Calculated properties

[r2SCAN meta-GGA] low-density a-InGaZnO4 (ρ = 5.24 g/cm³), Zn atom (bonded to 4 O; 2.10 Å from the defect) at an O vacancy (charge +2; the missing O was bonded to 1 In, 2 Ga and 1 Zn; nearest metals Ga at 1.9 Å, Ga at 2.0 Å, Zn at 2.1 Å, In at 2.5 Å and Zn at 3.7 Å) (remark: not checked against measurements; a learned potential made the glass; includes a lasting rearrangement of the glass; without the cell's charged background, about 0.2 eV higher per unit of positive charge; with the core hole its sign may differ): Zn 1s binding energy shift in the initial-state approximation, relative to the Zn mean in the pristine film = -0.06 eV, initial-state ΔBE(Zn 1s) vs. the same atom without the defect = -0.33 eV
[rev-vdW-DF2] reaction Mo(CH2CHCH2)Cp(CO)2* → Mo(CH2CHCH2)Cp(CO)* + CO* on Mo(110) (remark: this method puts whole depositions too far uphill): ΔEr (each adsorbed species calculated separately) = -0.02 eV
[r2SCAN on r2SCAN+rVV10 geometries] a-SiO2 with OH coverage of 4.1 nm⁻², intact adsorbed 1,3-dimethylimidazol-2-ylidene, coverage 0.69 × 10¹⁴ cm⁻² (remark: one small patch, and a learned potential made the glass; the surface is metastable, as it has a lower form; at best metastable, as a reacted form is lower): adsorbate-induced vacuum level shift relative to the adsorbate-free surface = -1.25 eV
[r2SCAN on r2SCAN+rVV10 geometries] Ru(0001) with a quarter monolayer of atomic oxygen adsorbed at hcp hollows in a (2×2) arrangement, C atom (bonded to 3 H and C) of intact adsorbed BuNH2, coverage 0.99 × 10¹⁴ cm⁻² (remark: the hole is probably overscreened in this small cell): Bader charge of C with the core hole (hole charge included) = -1.11 e, increase in the adsorbate's Bader electron population with the core hole (an overestimate of the charge transfer) = 0.25
[DD-r2SCAN] monoclinic HfO2 [P21/c, No. 14], interstitial Ir (Ir_i), total magnetic moment 1 μB for q = +2 and 0 μB for q = +1 (remark: the host also self-traps holes; such values missed their lab check): vertical transition energy for radiative hole capture, initial charge state +1 = 1.90 eV, vertical photoionisation energy for hole release from charge state +2 = 3.86 eV
[PBEsol ΔSCF on r2SCAN+rVV10 geometries] bare Ir(111) slab, surface Ir atom (bonded to 9 Ir, and to S of the adsorbate; 0.1 Å above the adsorbate-free surface's top heavy atom) beside intact adsorbed BuSH, coverage 0.98 × 10¹⁴ cm⁻² (remark: its lab check passed, but had no case like this): binding energy of the Ir 4f7/2 photoemission line (zero at the Fermi level, calibrated using one measured line) = 60.67 eV, Ir 4f7/2 relative binding energy (substrate line set to zero) = -0.14 eV
[r2SCAN-D4//ωB97X-D3(BJ)] gas-phase ion-pair formation e⁻ + Ru(Me-amd)2(CO) → Ru(Me-amd)2⁻ + CO⁺ + e⁻, Me-amd: N,N'-dimethylacetamidinato (remark: not checked against measurements; the double hybrid and the other functionals disagree): thermochemical threshold Eth(0 K) = 15.64 eV
[HSE06 hybrid DFT] α-Al2O3, O self-interstitial (O_i), charge +2, spin 1, about C1 symmetry, nucleus: O with 4 Al at 1.87 to 2.02 Å, 2.19 Å from the atom with the most spin (remark: a lower, rearranged state exists; the ground state is unsure): PAW-sphere p spin population of the atom = 0.155 electrons
[DD-r2SCAN] diamond cubic Si [Fd-3m], S on Si's site next to interstitial Cl, net spin 0 μB at charge +1 and 1 μB at charge 0 (remark: it has rearranged away from the named sites): mass-weighted structural difference ΔQ = (Σ mi ΔR_i²)^½ between charge states +1 and 0 = 7.26 amu^½ Å, largest atomic displacement between the +1 and 0 charge states = 0.84 Å